Computed values

* α-Al₂O₃, C atom occupying an Al lattice site (C_Al), charge state +3, total spin 1, approximate point group C1: DD-PBE0 on HSE06 geometries summed spin population Σρ(Al) -0.04 electrons, summed spin population Σρ(C) 0.00 electrons, summed spin population Σρ(O) 2.04 electrons
* wurtzite AlN [P63mc], Cl on N's site, charge -1, spin 1/2, about Cs symmetry: PBEsol on HSE06 geometries summed spin population Σρ(Al) 0.66 electrons, summed spin population Σρ(Cl) 0.07 electrons, summed spin population Σρ(N) 0.27 electrons